DFT results

compound; symmetry; theory; remark; PbSb2O6–PbAs2O6 mixing energy (P-31m endmembers as reference) [meV per atom]
PbSbAsO6; P312, #149; AM05; doubtful: it includes the strain energy of another functional's geometry; 14.35